AgBO6Si2 in No. 15 by HSE06 -> theoretical least direct gap 4.86 eV, theoretical band gap with spin-orbit coupling 4.52 eV
GeHgO8P2 in No. 12 by r2SCAN -> theoretical least direct gap 3.37 eV, theoretical band gap with spin-orbit coupling 3.17 eV
RbKCuF4 in Cmcm by HSE06 -> theoretical least direct gap 2.88 eV
Br2Cd3O6Te2 in No. 12 by r²SCAN+rVV10 -> theoretical least direct gap 3.09 eV, theoretical band gap with spin-orbit coupling 2.92 eV
SrTeO3 in C2 by HSE06 -> theoretical least direct gap 4.74 eV, theoretical band gap with spin-orbit coupling 4.70 eV, theoretical least direct gap with spin-orbit coupling 4.73 eV
RbCuSb2Se4·H2O in Pnma by HSE06 -> theoretical least direct gap 1.00 eV, theoretical band gap with spin-orbit coupling 0.94 eV, theoretical least direct gap with spin-orbit coupling 0.94 eV
LaRb2Te4Y in No. 10 by HSE06 -> theoretical least direct gap 2.10 eV, theoretical band gap with spin-orbit coupling 1.78 eV, theoretical least direct gap with spin-orbit coupling 1.80 eV
Gd2HfO5 in No. 15 by HSE06 -> theoretical least direct gap 6.05 eV, theoretical band gap with spin-orbit coupling 5.89 eV
CsO8PSb2 in No. 12 by r2SCAN -> theoretical least direct gap 3.15 eV, theoretical band gap with spin-orbit coupling 3.07 eV
C12H11NO3S2 in No. 4 by HSE06 -> theoretical least direct gap 3.98 eV, theoretical band gap with spin-orbit coupling 3.98 eV
CeLi3Sc2Se6 in No. 12 by HSE06 -> theoretical least direct gap 2.65 eV
BaF4Hg in No. 15 by HSE06 -> theoretical least direct gap 4.54 eV, theoretical band gap with spin-orbit coupling 4.38 eV, theoretical least direct gap with spin-orbit coupling 4.43 eV
FeOSe in No. 14 by HSE06 -> theoretical least direct gap 1.23 eV
AlAsSeSi in No. 156 by HSE06 -> theoretical least direct gap 2.25 eV, theoretical band gap with spin-orbit coupling 1.50 eV
AuCsCu2S2 in No. 12 by HSE06 -> theoretical least direct gap 2.86 eV, theoretical band gap with spin-orbit coupling 2.23 eV, theoretical least direct gap with spin-orbit coupling 2.74 eV
ClCrO3Rb in No. 14 by HSE06 -> theoretical least direct gap 4.40 eV, theoretical band gap with spin-orbit coupling 4.39 eV